Calculated properties

4H-carborundum (space group #186), W-on-C substitution, 4H, h-site C, charge +3, 1 unpaired electron, W relaxed away from the site like an interstitial beside a vacancy, without free-carrier scattering, averaged over crystal directions
functional: r²SCAN + T-matrix and Boltzmann transport
remark: this method missed its lab check on dopants that give free carriers; the defect's scattering is probably a little low; leaves out scattering by the defect's spin or reorientation
lattice thermal conductivity at 300 K (1e17 defects/cm³): 420 W/(m K)
lattice thermal conductivity at 300 K (1e18 defects/cm³): 370 W/(m K)
lattice thermal conductivity at 300 K (1e19 defects/cm³): 230 W/(m K)
lattice thermal conductivity at 300 K (1e20 defects/cm³): 85.7 W/(m K)

monoclinic gallium sesquioxide, Pb-on-Ga substitution, q = +1 defects on Ga(oct) sites at 1E20/cm³, excl. free-carrier scattering, directional avg.
functional: HSE06 (partly with r²SCAN force constants) + T-matrix and Boltzmann transport
remark: the same calculation in r2SCAN missed its lab check on dopants that give free carriers
lattice thermal conductivity at 300 K (with only the defect's mass change): 13.3 W/(m K)